[PBE] HfNbS4, 2D sheet, biaxial in-plane strain ε = -2%: density of states N(E) averaged over approximately EF ± 0.2 eV = 0.352 states/eV per atom, elastic strain energy = 10.05 meV/atom, average in-plane stress σ2D (+ tensile, − compressive) = -2.218 N/m
[PBE+D3(BJ)] tin(IV) selenide in #194: density of states N(E) averaged over approximately EF ± 0.2 eV = 0.403 states/eV per atom, energy relative to the 1T phase = 195.9 meV/atom
[PBE] Pt3Fe in Pm-3m, on the lattice of Ni3Fe: density of states N(E) averaged over approximately EF ± 0.2 eV = 1.071 states/eV per atom, average band velocity magnitude at EF = 3.802 10⁵ m/s, spin polarisation near the Fermi level = -35.09 %, Voigt–Reuss–Hill shear modulus = 271.7 GPa, VRH Young's modulus = 732.0 GPa, second-order elastic constant C11 = 1020 GPa
[r2SCAN] Co7Rh3 in #156: density of states N(E) averaged over approximately EF ± 0.2 eV = 0.840 states/eV per atom, spin polarisation near the Fermi level = -43.95 %, largest local magnetic moment (spin contribution) = 2.187 Bohr magnetons